{"compound": "Ag2Mn(BO3)2", "space_group": "R-3", "method": "r2SCAN+U", "constant-volume specific heat capacity at 298 K [J/(g K)]": 0.474}
{"compound": "beta-OsP4", "system": "temperature: 300 K", "method": "r2SCAN", "lattice thermal conductivity along the a axis within a single 100 nm grain [W m-1 K-1]": 10, "lattice thermal conductivity κL of an individual 100 nm crystallite along the b axis [W m-1 K-1]": 10, "c-axis lattice thermal conductivity of a single 100 nm grain [W m-1 K-1]": 9.9}
{"compound": "CaV4O10", "space_group": "Pmm2", "method": "r2SCAN+U", "minimum vanadium–oxygen bond distance d_min [Å]": 1.57, "minimum calcium–oxygen bond distance d_min [Å]": 2.33}
{"compound": "ZrTa3C4", "space_group": "Pm-3m", "method": "PBEsol+SOC", "superconducting transition temperature for μ* = 0.10 [K]": 7.9, "superconducting transition temperature for μ* = 0.16 [K]": 3.9}
{"compound": "Ca4MgS5", "space_group": "Immm", "system": "p-type transport", "method": "HSE06+SOC", "peak relaxation-time-normalized power factor at room temperature with S at least 100 μV K⁻¹ in absolute value [×10¹⁰ W/(m K² s)]": 7.9}
{"compound": "Sr4OCl6", "space_group": "P63mc", "method": "r2SCAN", "remark": "signs depend on the cell's orientation", "d33 coefficient for second-harmonic generation [pm/V]": 0.18, "d31 coefficient for second-harmonic generation [pm/V]": -0.05}
{"compound": "Ta3S2", "space_group": "Aem2", "system": "n-type carriers", "method": "r2SCAN+SOC", "remark": "The undoped crystal's own electrons and holes change the coefficient by 10 μV/K or more up to 10²⁰ per cm³ at 300 K, up to 10²⁰ at 600 K and up to 10²¹ at 900 K, and the second set's often at heavier doping and lower temperature too. Those values, of which some even have their sign reversed, hang on the overlap, and on giving electrons and holes the same relaxation time. r2SCAN can close a real gap. HSE06 gives these bands no gap", "absolute Seebeck coefficient S(T = 900 K) at doping level N = 1e+18 cm⁻³ [μV/K]": 13, "absolute Seebeck coefficient S(T = 900 K) at doping level N = 1e+19 cm⁻³ [μV/K]": 12, "absolute Seebeck coefficient S(T = 900 K) at doping level N = 1e+20 cm⁻³ [μV/K]": -4, "absolute Seebeck coefficient S(T = 900 K) at doping level N = 1e+21 cm⁻³ [μV/K]": -56}
{"compound": "Ca2BiNbO6", "space_group": "Cmc21", "method": "r2SCAN", "remark": "without LO-TO splitting", "top zone-centre optical mode [cm^-1]": 843}
{"compound": "VAs2", "space_group": "C2/m", "method": "r2SCAN+SOC", "remark": "The undoped crystal's own electrons and holes change the coefficient by 10 μV/K or more up to 10²¹ per cm³ at 300 K, up to 10²¹ at 600 K and up to 10²¹ at 900 K, and the second set's often at heavier doping and lower temperature too. Those values, of which some even have their sign reversed, hang on the overlap, and on giving electrons and holes the same relaxation time. r2SCAN can close a real gap. HSE06 gives these bands no gap", "undoped electrical conductivity over relaxation time along the best-conducting direction at room temperature [×10¹⁸ per Ω m s]": 42, "undoped electrical conductivity over relaxation time along the best-conducting direction at 600 K [×10¹⁸ per Ω m s]": 50, "undoped electrical conductivity over relaxation time along the best-conducting direction at 900 K [×10¹⁸ per Ω m s]": 58, "second-highest principal conductivity over scattering time at room temperature without doping [×10¹⁸ per Ω m s]": 24, "second-highest principal conductivity over scattering time at 600 K without doping [×10¹⁸ per Ω m s]": 29, "second-highest principal conductivity over scattering time at 900 K without doping [×10¹⁸ per Ω m s]": 35}
{"compound": "BaBi2F12", "space_group": "P1", "method": "r2SCAN+rVV10 and r2SCAN", "remark": "signs depend on the cell's orientation", "piezoelectric tensor component e31 [C/m2]": -0.14, "piezoelectric tensor component e32 [C/m2]": 0.00, "piezoelectric tensor component e33 [C/m2]": -0.29, "piezoelectric tensor component e34 [C/m2]": 0.20, "piezoelectric tensor component e35 [C/m2]": 0.37, "piezoelectric tensor component e36 [C/m2]": -0.08}
{"compound": "beta-MgSO4", "system": "n-type carriers", "method": "r2SCAN+SOC", "peak relaxation-time-normalized power factor at room temperature [×10¹⁰ W/(m K² s)]": 3.0, "peak relaxation-time-normalized power factor at 600 K [×10¹⁰ W/(m K² s)]": 8.3, "peak relaxation-time-normalized power factor at 900 K [×10¹⁰ W/(m K² s)]": 15}
{"compound": "tetragonal YOF", "method": "r2SCAN", "valence band edge slope dE_v/dT at room temperature with fixed lattice parameters [meV/K]": 0.55, "VBM ZPR (fixed lattice) [meV]": 355, "phonon-induced shift of the valence band top at room temperature in a fixed cell [meV]": 441}